Simulation summary

Task: estimate the rev-vdW-DF2 result for CH3CHCH2 adsorbed on Al-terminated γ-TiAl(110) (remark: this method missed its lab check on binding energies).
Answer: harmonic free energy of adsorption at 10 Pa and 200 °C 0.74 eV, harmonic free energy of adsorption at 10 Pa and 300 °C 0.97 eV and harmonic free energy of adsorption at 10 Pa and 400 °C 1.19 eV

Q: What does optB88-vdW//rev-vdW-DF2 give for CH3CH2CH3 adsorbed on N/Ti-terminated TiN(100) (remark: the same calculation in rev-vdW-DF2 missed its lab check on binding energies)?
A: The harmonic free energy of adsorption at 10 Pa and 200 °C is 0.66 eV, the harmonic free energy of adsorption at 10 Pa and 300 °C is 0.87 eV and the harmonic free energy of adsorption at 10 Pa and 400 °C is 1.09 eV.